First-principles data

compound; space group; method; volume per atom [Å^3/atom]
Pb2Se5; P1; r²SCAN+rVV10; 27.6